crystal; space group; case; theory; remark; result
TlSe-type InGaTe2; -; point defect Hf_In, 1 in every 8 substituted; r2SCAN; doubtful: the cell's symmetry or starting geometry may have kept it from a lower structure; substitution energy 1.7 eV
SrAg4Ge2; Cmmm; -; r2SCAN; -; "a-axis lattice constant 4.443 angstrom; unit-cell edge length b 14.42 angstrom; c lattice constant 4.451 angstrom; ρ 7.738 g/cc; avg. NN distance rNN 2.703 angstrom; minimum distance between any two atoms 2.485 angstrom"
Hf6Zr2C3N5; Cm; neutral point defect V_C (site 3 of 3), 48-atom cell, μi = μi(pure element); r2SCAN; -; defect formation enthalpy ΔHf 2.0 eV
Pt3Pd; P63/mmc; (0001) surface, 9.3 Å film; r2SCAN+SOC; doubtful; electronic DOS in a window of about ±0.2 eV centered on the Fermi energy 1.614 states/eV per atom
SrZn2Sn2 (010); P21/m; 6.8 Å thick; PBEsol; doubtful; electronic DOS in a window of about ±0.2 eV centered on the Fermi energy 0.485 states/eV per atom
LaNiAu2 (001); Cmcm; 7.5 Å thick; r2SCAN; -; specific surface energy 1.2 J m-2
hexagonal WC; P-6m2; point defect Ru_W, 1 in every 18 substituted; PET-MAD-S 1.6 (machine-learned potential); -; substitution energy 1.7 eV
PbClI; P3m1; 2D form, layer count 3; r2SCAN+rVV10; -; "avg. NN distance rNN 3.024 angstrom; distance between the outermost atomic planes 16.04 angstrom; average layer-to-layer distance 6.348 angstrom"